rev-vdW-DF2 predicts that interstitial O in the subsurface of Al/Rh-terminated RhAl(110) (1.3 × 10¹⁴ O atoms/cm², most stable position in the 2.15–4.3 Å depth range) has a smallest of the three oxygen vibration frequencies in the rigid-lattice approximation of 377 1/cm, an O local vibrational mode (LVM) frequency, middle of three, host frozen of 524 1/cm and an O vib. freq. (fixed host, max. of 3 modes) of 605 1/cm.